DFT results

rev-vdW-DF2 run on reaction Cu(hfac)* + O* → Cu* + CF3C(O)2CHC(CF3)O* on Cu(111), hfac: hexafluoroacetylacetonate (remark: the saddle is only one stage's, and another may be higher; DFT didn't follow the whole path) finished: stretched Cu-O bond length in the TS geometry (bond breaking) = 2.54 angstrom, C-O bond length in the transition state (forming bond) = 1.42 angstrom, magnitude of the imaginary frequency at the transition state in the rigid-slab approximation = 40 1/cm, net Bader charge of the adsorbate at the transition state = -1.70 e, ZPVE correction to the forward barrier height = -0.02 eV
rev-vdW-DF2 run on reaction Cu(acac)2* + H* → Cu(acac)* + Hacac* on Al-terminated θ-CuAl2(001), Hacac: acetylacetone (enol), acac: acetylacetonate (remark: the barrier may be far too high, as the path may not begin at the reactant's lowest pose) finished: stretched Cu-O bond length in the TS geometry (bond breaking) = 2.54 angstrom, O-H bond length in the transition state (forming bond) = 1.21 angstrom, magnitude of the imaginary frequency at the transition state in the rigid-slab approximation = 1325 1/cm, net Bader charge of the adsorbate at the transition state = -3.01 e, ZPVE correction to the forward barrier height = -0.07 eV